Computed values

## NbAu4 [C2/m]
HSE06 hybrid DFT results
average volume per atom: 17 Å^3/atom

## CdSc2SiN4 [I-42m], at 10 GPa
PET-MAD-S 1.6 (machine-learned potential) results
frequency of the lowest Γ-point optical mode (negative values denote imaginary frequencies): 144.9 cm-1